r2SCAN predicts that kagome LuSn6V6 has a quadrupole coupling size (V) of 7.72 MHz and a highest NQR line (V) of 1.50 MHz. r²SCAN+rVV10 predicts that Br4Cs2F2Ta [C2/m] has a field gradient Vzz (Cs) of -1.95 ×10²¹ V/m², a field gradient's asymmetry (Cs) of 0.66, a quadrupole coupling size (Cs) of 0.162 MHz, a highest NQR line (Cs) of 0.033 MHz, a field gradient Vzz (Ta) of -25.0 ×10²¹ V/m² and a field gradient's asymmetry (Ta) of 0.07. r²SCAN+U gives CsF4Mn [P4/n] a bulk over shear modulus of 2.08, a longitudinal sound speed of 3.95 km/s, a transverse sound speed of 2.14 km/s, a mean sound speed of 2.39 km/s, a Debye temperature of 277 K and a minimum lattice thermal conductivity of 0.70 W/(m K). r2SCAN predicts that CEr2N2O2 [P-3m1] (remark: 4f levels left out) has an energy above hull of 0.0 meV/atom and a density of 7.19 g/cm³.